DFT results

1. ordered Na0.5Li0.5AlS2 (C2221): DFT (r2SCAN) (remark: doubtful: it includes the strain energy of another functional's geometry) enthalpy of formation -1.42 eV per atom
2. nickeline (nickel arsenide): PET-OMat-S (machine-learned potential) enthalpy of formation -0.28 eV per atom [expt.: formation enthalpy -73.3 kJ/mol (298.15 K)]
3. CoIn2 (C2/c): DFT-PBEsol enthalpy of formation -0.03 eV per atom
4. Pb2TiZrO6 (P4/mmm): DFT (LDA) enthalpy of formation -2.73 eV per atom
5. PdNiAu2Sn4 (P-3m1): MACE-MPA-0 (machine-learned potential) enthalpy of formation -0.30 eV per atom
6. CdSnSbBi (Pmm2): rev-vdW-DF2 enthalpy of formation 0.05 eV per atom
7. ilmenite magnesium metastannate: DFT-PBEsol enthalpy of formation -2.20 eV per atom
8. KNaAgI3 (Pmm2): DFT-PBEsol enthalpy of formation -1.08 eV per atom
9. Pb2HfRuO6 (P4/mmm): DFT-PBE enthalpy of formation -1.74 eV per atom
10. ZrTi6PtSi8 (Pm): rSCAN (remark: doubtful: it includes the strain energy of another functional's geometry) enthalpy of formation -0.72 eV per atom
11. ordered W0.5Mo0.5O3 (Pmma): rSCAN (remark: doubtful: it includes the strain energy of another functional's geometry) enthalpy of formation -2.18 eV per atom
12. YCd3Si2 (P6/mmm): PET-OMat-S (machine-learned potential) enthalpy of formation 0.11 eV per atom